First-principles data

crystal	symmetry	case	method	remark	result
ordered Al0.5Ga0.5As0.75Sb0.25	Pmm2	-	r²SCAN	-	density 4.607 g/cm³; mean distance to the nearest neighbour 2.482 Å; lattice constant a 4.102 Å; lattice constant b 8.213 Å; lattice constant c 5.776 Å; mean distance from Al to its 4 nearest neighbours 2.509 Å
NiPtCu5Fe	Amm2	-	PET-OMat-S (machine-learned potential)	-	bulk modulus 159 GPa
ordered In1.5Ga0.5Se3	R3	-	r²SCAN	doubtful	density of states within about 0.4 eV of the Fermi level 0.032 states/eV per atom
WMo2	C2/m	-	vdW-DF2	-	density of states within about 0.2 eV of the Fermi level 0.564 states/eV per atom
BiSbTe3	R3m	2D slab, 2 layers	PET-MAD-S 1.6+D3(BJ) (machine-learned potential)	-	cleavage energy 0.35 J/m2
Al2GaPAs2	P3m1	(11-20) surface plane, 7.9 Å film	HSE06@PBE	-	electron affinity 3.96 eV
HfSiO4	Cmmm	(010) surface plane, 13.1 Å film	rSCAN	doubtful: it includes the strain energy of another functional's geometry	surface energy 1.44 J/m2
ordered Mg0.4Hg0.2Zn0.4Te	Cm	neutral Mg-on-Te antisite (site 1 of 5), 30-atom cell	GGA-PBE	-	calculated widest gap near the Fermi level 0.327 eV; calculated gap between filled and empty levels 0.327 eV
MgGeP2	I-42d	neutral P monovacancy, 32-atom cell, from the pure elements	r²SCAN+D3(BJ)	doubtful: it includes the strain energy of another functional's geometry	formation energy 2.55 eV
tetragonal LiH2N	-	N-site C, 12.5% C	DFT-LDA	-	net spin moment of the cell 1 μB; largest spin moment on one atom 0.388 μB
B2 AlRu	Pm-3m	-	DFT-LDA	-	density of states within about 0.4 eV of the Fermi level 0.710 states/eV per atom
Hg2CdSeTe2	P3m1	(11-20) surface plane, 9.2 Å film	GGA-PBE	-	electron affinity 4.36 eV
Ni6SiSe2	I4mm	(100) surface plane, 5.3 Å film	GGA-PBE	doubtful: it includes the strain energy of another functional's geometry	surface energy 1.38 J/m2
NiPtSi2	Pmc21	-	GGA-PBEsol	-	density of states within about 0.2 eV of the Fermi level 0.245 states/eV per atom
BiAgPCl	R3m	2D slab, 1 layer	PET-MAD-S 1.6+D3(BJ) (machine-learned potential)	-	formation energy -0.14 eV/atom
Ga6PAs5	P3m1	-	GFN1-xTB (tight binding)	-	bulk modulus 59 GPa